{"formula": "Cd2 Cs2 K1 Mg2 Rb1 Sb4", "sg": "Fmm2", "xc": "MACE-MPA-0 (machine-learned potential)", "V/N [Å³/atom]": 36.4}
{"formula": "Be3 Hg1 Te4", "sg": "P4̄3m", "xc": "PBEsol", "V/N [Å³/atom]": 24.9}
{"formula": "Ni1 Ta1", "sg": "P4/nmm", "xc": "r2SCAN", "V/N [Å³/atom]": 14.3}
{"formula": "B2 Fe2 La3 N3", "sg": "I4/mmm", "xc": "PET-OMat-S (machine-learned potential)", "V/N [Å³/atom]": 14.3}
{"formula": "Fe5 Ga1 Ir6", "sg": "C2/m", "xc": "PBEsol", "remark": "not the ground state", "V/N [Å³/atom]": 12.7}
{"formula": "LiLuS2", "sg": "I41/amd", "xc": "PBEsol", "V/N [Å³/atom]": 18.8}
{"formula": "AlInGe2O7", "sg": "Imma", "xc": "PBEsol", "V/N [Å³/atom]": 9.9}
{"formula": "Y3GaS6", "sg": "Cmc21", "xc": "HSE06", "V/N [Å³/atom]": 22.8}
{"formula": "Cu1 In2 P1 Se2", "sg": "I4̄m2", "xc": "r2SCAN", "V/N [Å³/atom]": 25.0}
{"formula": "Au2Cu", "sg": "Pnma", "xc": "PBEsol", "V/N [Å³/atom]": 15.2}
{"formula": "Ga4 Mn5 Zn1", "sg": "P4/mmm", "xc": "PET-OMat-S (machine-learned potential)", "V/N [Å³/atom]": 13.5}
{"formula": "Ir1 Mn3", "sg": "Fm3̄m", "xc": "r2SCAN", "V/N [Å³/atom]": 14.7}
{"formula": "NaRuBi2O6", "sg": "P21/c", "xc": "HSE06", "remark": "not the ground state", "V/N [Å³/atom]": 13.7}
{"formula": "Cs2Rb2Cd4SbAs3", "sg": "I4mm", "xc": "HSE06", "V/N [Å³/atom]": 32.6}
{"formula": "Bi1 Cs1 K1 La1 Se4", "sg": "P2/m", "xc": "r2SCAN", "V/N [Å³/atom]": 34.0}
{"formula": "Pt6AlIn", "sg": "Fm-3m", "xc": "SCAN+rVV10", "V/N [Å³/atom]": 14.9}